DFT results

Co₂O₃ [Pbcn, No. 60] was studied in r2SCAN+U shifted to the HSE06 gap, where its refractive index along the a axis at 589 nm equals 2.85, its real part of the refractive index for E ∥ b at 589 nm equals 2.86 and its n_c(589 nm) equals 2.93.